Calculated properties

| formula | space group | system | functional | remark | result |
|---|---|---|---|---|---|
| monoclinic Mg$_{5}$MnS$_{6}$ | #12 | neutral F at an interstitial site, supercell of 36 atoms | PBEsol+SOC | - | total spin moment m$_{s}$ of the cell 13.98 μ_B; largest local magnetic moment (spin contribution) 4.290 μ_B; maximum absolute local orbital moment 0.004 μ_B |
| tetragonal CsMg$_{4}$PAs$_{2}$ | #123 | substitutional Sn on the P site, 1-in-4 replacement | r2SCAN+rVV10 | - | total spin moment m$_{s}$ of the cell 1 μ_B; largest local magnetic moment (spin contribution) 0.187 μ_B |
| Rb4MoS4 | P-43m | neutral F interstitial, 36-atom cell | r2SCAN | - | total spin moment m$_{s}$ of the cell 7.001 μ_B; largest local magnetic moment (spin contribution) 1.305 μ_B |
| triclinic In$_{4}$P$_{3}$Sb | #1 | substitutional Sn on the In site (site 1 of 8), 1-in-16 replacement | HSE06 | doubtful | total spin moment m$_{s}$ of the cell 0.000 μ_B; largest local magnetic moment (spin contribution) 0.000 μ_B |
| CaOBr | - | substitutional Se on the Br site in a sheet, 1-in-8 replacement | PBEsol | - | total spin moment m$_{s}$ of the cell 1 μ_B; largest local magnetic moment (spin contribution) 0.640 μ_B |
| tetragonal Cs$_{2}$VCl$_{4}$Br$_{2}$ | #139 | substitutional Ba on the Cs site, 1-in-8 replacement | HSE06 | - | total spin moment m$_{s}$ of the cell 5 μ_B; largest local magnetic moment (spin contribution) 1.295 μ_B |
| monoclinic LiLa$_{2}$SbO$_{6}$ | #14 | neutral La vacancy defect, supercell of 40 atoms | WC | - | total spin moment m$_{s}$ of the cell 3 μ_B; largest local magnetic moment (spin contribution) 0.562 μ_B |
| monoclinic Cu$_{2}$Al$_{2}$S$_{3}$Te | #5 | substitutional As on the Te site, 1-in-4 replacement | LDA | doubtful | total spin moment m$_{s}$ of the cell 0.317 μ_B; largest local magnetic moment (spin contribution) 0.108 μ_B |
| tetragonal CdZn$_{4}$O$_{5}$ | #82 | substitutional N on the O site (next to 1 Cd and 3 Zn), 1-in-15 replacement | r2SCAN | - | total spin moment m$_{s}$ of the cell 1 μ_B; largest local magnetic moment (spin contribution) 0.538 μ_B |
| orthorhombic CsSc$_{2}$F$_{7}$ | #65 | neutral F self-interstitial, supercell of 30 atoms | r2SCAN | - | total spin moment m$_{s}$ of the cell 1 μ_B; largest local magnetic moment (spin contribution) 0.489 μ_B |
| orthorhombic Sr$_{2}$CaWN$_{4}$ | #31 | substitutional Ta on the W site, 1-in-4 replacement | vdW-DF-cx | doubtful: the moment doesn't fit the electron count, so bands are partly filled on this k-mesh | total spin moment m$_{s}$ of the cell 0.725 μ_B; largest local magnetic moment (spin contribution) 0.172 μ_B |
| HfSHBr | - | substitutional Nb on the Hf site in a sheet, 1-in-9 replacement | LDA | - | total spin moment m$_{s}$ of the cell 1 μ_B; largest local magnetic moment (spin contribution) 0.558 μ_B |
| trigonal Mg$_{3}$HgZn$_{4}$Te$_{8}$ | #156 | substitutional Cu on the Zn site (site 1 of 4), 1-in-12 replacement | r2SCAN | doubtful: the moment doesn't fit the electron count, so bands are partly filled on this k-mesh | total spin moment m$_{s}$ of the cell 0.553 μ_B; largest local magnetic moment (spin contribution) 0.102 μ_B |
| monoclinic Sr$_{2}$GeO$_{4}$ | #14 | substitutional P on the O site (site 1 of 4), 1-in-16 replacement | LDA | - | total spin moment m$_{s}$ of the cell 1 μ_B; largest local magnetic moment (spin contribution) 0.586 μ_B |
| rhombohedral Ge$_{3}$Si | #160 | substitutional In on the Ge site (site 1 of 6), 1-in-24 replacement | optPBE-vdW | doubtful | total spin moment m$_{s}$ of the cell 0.393 μ_B; largest local magnetic moment (spin contribution) 0.039 μ_B |
| zeta-V$_{2}$O$_{5}$ | - | neutral O vacancy defect (site 7 of 8), supercell of 42 atoms | WC | - | total spin moment m$_{s}$ of the cell 1.987 μ_B; largest local magnetic moment (spin contribution) 0.597 μ_B |
| V2CrGaO6 | R3 | neutral V interstitial, 40-atom cell | r2SCAN+rVV10 | - | total spin moment m$_{s}$ of the cell 9 μ_B; largest local magnetic moment (spin contribution) 2.373 μ_B |
| reidite (ZrSiO4) | I41/a | Zn substituting for Si, 1 in 8 | r2SCAN | - | total spin moment m$_{s}$ of the cell 2 μ_B; largest local magnetic moment (spin contribution) 0.274 μ_B |
| ZnGa2Se4 | P-42m | Ge substituting for Ga, 1 in 8 | TPSSh | doubtful | total spin moment m$_{s}$ of the cell 0.500 μ_B; largest local magnetic moment (spin contribution) 0.080 μ_B |
| monoclinic Cd$_{2}$STe | #6 | substitutional Ag on the Cd site (site 4 of 6), 1-in-12 replacement | AM05 | doubtful: the moment doesn't fit the electron count, so bands are partly filled on this k-mesh | total spin moment m$_{s}$ of the cell 0.549 μ_B; largest local magnetic moment (spin contribution) 0.119 μ_B |
| orthorhombic Na$_{3}$LiI$_{4}$ | #65 | substitutional Pb on the Na site (site 2 of 2), 1-in-12 replacement | PBEsol | - | total spin moment m$_{s}$ of the cell 1 μ_B |
| Ba2TbSbO6 | Fm-3m | In substituting for Tb, 1 in 4 | PBEsol | - | total spin moment m$_{s}$ of the cell 18.07 μ_B; largest local magnetic moment (spin contribution) 5.793 μ_B |
| rhombohedral MgIn$_{2}$GeO$_{6}$ | #146 | substitutional P on the O site (site 2 of 2), 1-in-24 replacement | PBEsol | - | total spin moment m$_{s}$ of the cell 1 μ_B; largest local magnetic moment (spin contribution) 0.342 μ_B |
| Ruddlesden–Popper antiperovskite Li$_{7}$O$_{2}$Br$_{3}$ | - | neutral Br vacancy defect (12-fold site), supercell of 24 atoms | r2SCAN+D3(BJ)-ATM | - | total spin moment m$_{s}$ of the cell 1 μ_B; largest local magnetic moment (spin contribution) 0.035 μ_B |
| trigonal Ga$_{5}$AlP$_{3}$As$_{3}$ | #156 | neutral As vacancy defect (site 2 of 3), supercell of 36 atoms | EV93 | doubtful | total spin moment m$_{s}$ of the cell 1.001 μ_B; largest local magnetic moment (spin contribution) 0.127 μ_B |
| LiBa2ReN4 | P21/m | Rb substituting for Ba (4-fold site), 1 in 8 | PBEsol | - | total spin moment m$_{s}$ of the cell 1 μ_B; largest local magnetic moment (spin contribution) 0.125 μ_B |
| orthorhombic Cs$_{2}$MnSe$_{2}$ | #72 | neutral Mn vacancy defect, supercell of 30 atoms | PBEsol | not the ground state | total spin moment m$_{s}$ of the cell 23 μ_B; largest local magnetic moment (spin contribution) 4.133 μ_B |
| cubic Rb$_{2}$CaNiF$_{6}$ | #225 | substitutional Cu on the Ni site, 1-in-4 replacement | PBEsol | - | total spin moment m$_{s}$ of the cell 7 μ_B; largest local magnetic moment (spin contribution) 1.692 μ_B |
| cubic Mg$_{3}$NiO$_{4}$ | #221 | substitutional Fe on the Ni site, 1-in-8 replacement | optPBE-vdW | doubtful: the moment doesn't fit the electron count, so bands are partly filled on this k-mesh | total spin moment m$_{s}$ of the cell 2.197 μ_B; largest local magnetic moment (spin contribution) 3.334 μ_B |
| trigonal Mo$_{2}$VSe$_{2}$Te$_{4}$ | #156 | substitutional Sb on the Se site (site 1 of 2), 1-in-8 replacement | r2SCAN | - | total spin moment m$_{s}$ of the cell 5 μ_B; largest local magnetic moment (spin contribution) 1.594 μ_B |
| hexagonal perovskite Ba$_{5}$Ta$_{4}$O$_{15}$ | - | substitutional Re on the Ta site (3-fold site), 1-in-4 replacement | PBEsol | - | total spin moment m$_{s}$ of the cell 1.918 μ_B |
| orthorhombic Na$_{4}$TlI$_{5}$ | #71 | substitutional Cd on the Na site (site 1 of 2), 1-in-12 replacement | r2SCAN | - | total spin moment m$_{s}$ of the cell 1 μ_B; largest local magnetic moment (spin contribution) 0.476 μ_B |